When the (010) surface of MgBeCd2Te4 in Cm (8.8 Å film) is calculated with PBEsol, the electron affinity is 3.54 eV.
When the (001) In2S2Se surface in C2/c, monoclinic (6.0 Å thick layer) is calculated with LDA, the electron affinity is 5.08 eV.
We ran HSE06 on the (010) surface of Li2PbGeS3Se in Cm (9.2 Å film) and found that its electron affinity is 2.84 eV.
We ran HSE12 on a neutral tin-on-sulfur antisite (next to 3 Sn) in a sheet of Sn2PtS6 (27 atoms per supercell) (remark: doubtful) and found that its electron affinity is 5.17 eV.
When the (11-20) surface of Ba4CaTe5 in R-3m (4.8 Å film) is calculated with r2SCAN, the electron affinity is 1.90 eV.
We ran HISS on a two-dimensional crystal of W3MoS4Te4 and found that its electron affinity is 3.63 eV.
We ran r2SCAN on a (11-20) thin film of CaZrP2 (approximately 9 Å thick, indexed in the ordered unit cell, with Mg on the outermost Ca sites) and found that its electron affinity is 4.49 eV.
When the (100) Sn3Ge2Si surface in I-4m2, tetragonal (hydrogen-terminated film, 8.6 Å thick) is calculated with LDA, the electron affinity is 3.58 eV.
We ran HSE06 on the (010) surface of Ag2CdGeSeTe3 in Cm (13.3 Å film) and found that its electron affinity is 4.47 eV.
We ran WC on the (100) surface of beta-TaNO in P21/c (9.8 Å film) and found that its electron affinity is 4.99 eV.
We ran r2SCAN on the (100) surface of Sn2Ge3SeTe4 in Imm2 (8.4 Å film) and found that its electron affinity is 4.05 eV.
When a (010) film of Rb2AgNbS4 (about 14 Å thick) is calculated with PBEsol, the electron affinity is 3.15 eV.
When the (110) surface of Sr2AuSb in Fm-3m (11.0 Å film) is calculated with r2SCAN, the electron affinity is 2.68 eV.
When the (110) KLiMgO2 surface in C2/m, monoclinic (9.5 Å thick layer) is calculated with r2SCAN, the electron affinity is 1.33 eV.
We ran r2SCAN on the (001) SrSnF6 surface in Fm-3m, cubic (4.4 Å thick layer) and found that its electron affinity is 2.64 eV.
When the (001) surface of Rb3Cd2Cl7 in I4/mmm (13.1 Å film) is calculated with HISS+SOC, the electron affinity is 2.80 eV.
We ran HSEsol on a two-dimensional crystal of Sn2O3 and found that its electron affinity is 3.12 eV.
We ran PBEsol on the (110) surface of Sr2PtH6 in Cmce (10.3 Å film) and found that its electron affinity is 2.02 eV.
When the (100) Cs2CuAuCl6 surface in I4/mmm, tetragonal (3.6 Å thick layer) is calculated with HSE06, the electron affinity is 4.57 eV.
When the (100) surface of RuAsSe in P21 (11.2 Å film) is calculated with HSE06, the electron affinity is 4.87 eV.
We ran LDA on a (010) thin film of Ag2PdF4 (approximately 9 Å thick, indexed in the ordered unit cell, with H on the outermost F sites) and found that its electron affinity is 5.30 eV.
When the (100) Rb2CuAuCl6 surface in I4/mmm, tetragonal (14.0 Å thick layer) is calculated with r2SCAN, the electron affinity is 5.45 eV.
When the (100) surface of MgCd2O3 in Cmc21 (10.5 Å film) is calculated with HSE06, the electron affinity is 4.04 eV.
We ran r2SCAN on the (001) LaAsP surface in P21/c, monoclinic (10.1 Å thick layer) and found that its electron affinity is 3.17 eV.
When the (010) PBr5 surface in Pbcm, orthorhombic (8.8 Å thick layer) is calculated with MS0, the electron affinity is 3.96 eV.
When the (100) LaBiO2Te surface in I4mm, tetragonal (8.1 Å thick layer) is calculated with r2SCAN, the electron affinity is 2.21 eV.
When a sheet of Bi3SbGa2Te9 in Cm (2 layers) is calculated with MS1 (remark: doubtful), the electron affinity is 4.63 eV.
When the (110) BaAs2Te2Se6 surface in P-1, triclinic (13.0 Å thick layer) is calculated with HSEsol, the electron affinity is 3.83 eV.
When the (11-20) CdCN2 surface in R-3m, rhombohedral (8.8 Å thick layer) is calculated with r2SCAN, the electron affinity is 2.57 eV.
We ran HSE06 on the (11-20) AgAlSe2 surface in P3m1, trigonal (3.7 Å thick layer) and found that its electron affinity is 3.07 eV.
We ran PBEsol on the (010) CaYO2Cl surface in C2/m, monoclinic (3.9 Å thick layer) and found that its electron affinity is 1.97 eV.
We ran HISS+SOC on the (100) Sr4PbSe5 surface in I4/m, tetragonal (14.7 Å thick layer) and found that its electron affinity is 2.60 eV.